First-principles data

| Formula | System | Functional | ΔS‡ (298 K, 1 bar, singlet path, vs. separated reactants) [J/(mol K)] | Vibrational zero-point component of Δ‡H on the singlet PES referenced to the separated reactants [kJ mol⁻¹] |
|---|---|---|---|---|
| the gas-phase oxidative addition Rh(acac)(cod) + SiH2Cl2 → Rh(SiH2Cl)(acac)(cod)Cl | acac: acetylacetonate, cod: 1,5-cyclooctadiene | ωB97X-D3(BJ) | -190.3 | 4.6 |